First-principles data

trigonal La<sub>2</sub>Zn<sub>3</sub> [P-3m1, trigonal] was studied in HSEsol+SOC, where its theoretical bandgap equals 0.00 eV.

CdMg6S7 [R3m] was studied in HSE06, where its CBM effective mass equals 0.29 mₑ.